DFT results

initially bare monoclinic HfO2(-111), after adsorbing 6.9 HF per nm², removal of one surface atom as H2O(g), 1.31 nm² cell by r²SCAN+rVV10 (remark: not checked against measurements; a rebuilt layer, which a real surface needn't reach; an upper bound) → ΔE_removal at the most favorable site found, with any ligands drawn from the surface 1.55 eV